Computed values

formula, symmetry, system, theory, workfunction [eV]
(001)-oriented Ta2HfSi6 surface, C222, 19.9 Å thin film, PBEsol, 4.23